Calculated properties

compound & space group & system & method & remark & result & experiment \\
\hline
NbO2 & No. 225 & 6 GPa & PBE & - & DOS near E_F (about ±0.2 eV) 1.164 states/eV per atom; avg. Fermi velocity v_F 1.883 10⁵ m/s & - \\
CdSe2Sn & No. 123 & keeping the SnGeSe2 lattice & AM05 & - & DOS near E_F (about ±0.2 eV) 0.199 states/eV per atom; avg. Fermi velocity v_F 7.369 10⁵ m/s & - \\
VGeSi & Fdd2 & +0.75% uniaxial strain along [100] & LDA (VWN) & - & DOS near E_F (about ±0.2 eV) 0.620 states/eV per atom & - \\
Co3Ni2Pd5 & No. 156 & 2.5 GPa & PBE & - & DOS near E_F (about ±0.2 eV) 1.336 states/eV per atom; spin polarization around the Fermi energy -67.56 %; highest spin magnetic moment among all atomic sites 2.004 μ_B & - \\
Au2In & No. 194 & - & LAK & - & DOS near E_F (about ±0.2 eV) 0.242 states/eV per atom & - \\
famatinite (Cu3S4Sb) & - & +3% isotropic strain within the (100) plane & PBEsol & - & DOS near E_F (about ±0.2 eV) 0.275 states/eV per atom; energy difference ΔE with respect to the unstrained lattice 8.074 meV/atom; average in-plane stress (tensile positive) 2.292 GPa & - \\
Cd2LiGe & F-43m & at 1.5 GPa & PBEsol & - & DOS near E_F (about ±0.2 eV) 0.402 states/eV per atom; avg. Fermi velocity v_F 9.208 10⁵ m/s & - \\
AlGaNSb & No. 160 & - & rVV10 & doubtful & DOS near E_F (about ±0.2 eV) 0.248 states/eV per atom; avg. Fermi velocity v_F 8.957 10⁵ m/s & - \\
GeRu4Si & No. 187 & 6 GPa & PBEsol & - & DOS near E_F (about ±0.2 eV) 1.398 states/eV per atom & - \\
AuMn & No. 221 & - & PBE & not the ground state & DOS near E_F (about ±0.2 eV) 0.561 states/eV per atom; avg. Fermi velocity v_F 6.615 10⁵ m/s; spin polarization around the Fermi energy -42.45 %; highest spin magnetic moment among all atomic sites 3.831 μ_B & AuMn (phase not stated): ordered moment = 4.6 μB (for Mn, neutron diffraction) \\
AlMn3Pt4 & No. 229 & keeping the Ni4Mn3Al lattice & PBEsol & - & DOS near E_F (about ±0.2 eV) 1.043 states/eV per atom; spin polarization around the Fermi energy -41.42 %; elastic tensor component C11 221.2 GPa; elastic tensor component C12 484.0 GPa; elastic tensor component C44 209.2 GPa; highest spin magnetic moment among all atomic sites 3.071 μ_B & - \\
Co3Fe2Ni3 & No. 99 & +3% isotropic strain within the (001) plane & PBEsol & - & DOS near E_F (about ±0.2 eV) 0.789 states/eV per atom; spin polarization around the Fermi energy -53.11 %; highest spin magnetic moment among all atomic sites 2.715 μ_B; average in-plane stress (tensile positive) 6.885 GPa & - \\
N2TiZr & No. 123 & uniaxially strained by +1% along [001] & r²SCAN & - & DOS near E_F (about ±0.2 eV) 0.418 states/eV per atom & - \\
NbSi6Ta2 & No. 21 & +4.5% shear deformation between [100] and [001] & PBE & - & DOS near E_F (about ±0.2 eV) 0.375 states/eV per atom; energy difference ΔE with respect to the unstrained lattice 12.88 meV/atom; stress in shear 6.142 GPa & - \\
hcp Ti & - & (10-10) biaxial strain, ε_∥ = -2.4%, ε_⊥ = 0 & PBE & - & DOS near E_F (about ±0.2 eV) 0.991 states/eV per atom; avg. Fermi velocity v_F 2.731 10⁵ m/s & - \\
HfN4Nb2Ta & No. 10 & - & PBE & - & DOS near E_F (about ±0.2 eV) 0.405 states/eV per atom & - \\
C2CrTi & No. 166 & -1.6% isotropic strain within the (0001) plane & PBE & - & DOS near E_F (about ±0.2 eV) 0.434 states/eV per atom; avg. Fermi velocity v_F 3.024 10⁵ m/s & - \\
Ru3TaW4 & No. 65 & keeping the TaW4Mo3 lattice & PBEsol & - & DOS near E_F (about ±0.2 eV) 1.209 states/eV per atom & - \\
Na2NbS6Ta & No. 83 & 6 GPa & r²SCAN & - & DOS near E_F (about ±0.2 eV) 0.147 states/eV per atom & - \\
NiAs-type AlP & No. 194 & - & r²SCAN & - & DOS near E_F (about ±0.2 eV) 0.117 states/eV per atom & - \\
Fe3Ni4Pt & No. 123 & +1% uniaxial deformation along [001], cell otherwise fixed & PBEsol & - & DOS near E_F (about ±0.2 eV) 0.752 states/eV per atom; spin polarization around the Fermi energy -54.83 %; highest spin magnetic moment among all atomic sites 2.806 μ_B; energy difference ΔE with respect to the unstrained lattice 0.964 meV/atom; longitudinal stress in uniaxial tension (+) or compression (−) 2.941 GPa & - \\
CIn2KSb & No. 99 & - & r²SCAN & doubtful & DOS near E_F (about ±0.2 eV) 0.269 states/eV per atom & - \\
ReS2Se2V & No. 156 & - & LDA & - & DOS near E_F (about ±0.2 eV) 0.862 states/eV per atom; highest spin magnetic moment among all atomic sites 0.000 μ_B & - \\
TaW6 & No. 12 & -2.4% isotropic strain within the (001) plane & r2SCAN+SOC & doubtful: the k-mesh, or the interpolation on it, may be too coarse & DOS near E_F (about ±0.2 eV) 0.353 states/eV per atom & - \\
AlCNbTi & No. 164 & uniaxially strained by +1.2% along [0001] & r²SCAN & - & DOS near E_F (about ±0.2 eV) 0.286 states/eV per atom; energy difference ΔE with respect to the unstrained lattice 1.591 meV/atom; longitudinal stress in uniaxial tension (+) or compression (−) 3.161 GPa & - \\
O6Sn2TlY & No. 121 & - & PBEsol & - & DOS near E_F (about ±0.2 eV) 0.026 states/eV per atom & - \\
Pd4Au3Ag & C2/m & - & LDA & - & DOS near E_F (about ±0.2 eV) 0.633 states/eV per atom & - \\
Cd2HfO6Zr & No. 123 & - & PBEsol & doubtful & DOS near E_F (about ±0.2 eV) 0.075 states/eV per atom & - \\
Ge3Ir4Si & No. 8 & keeping the Co4SiGe3 lattice & PBEsol & - & DOS near E_F (about ±0.2 eV) 0.343 states/eV per atom & - \\
hcp Nb & - & - & r²SCAN & - & DOS near E_F (about ±0.2 eV) 1.333 states/eV per atom & - \\
SnTe4W & No. 187 & -1.5% isotropic strain within the (0001) plane & rev-vdW-DF2 & - & DOS near E_F (about ±0.2 eV) 0.408 states/eV per atom; average in-plane stress (tensile positive) -1.247 GPa & - \\
C2TaTi & No. 59 & - & WC & - & DOS near E_F (about ±0.2 eV) 0.304 states/eV per atom & - \\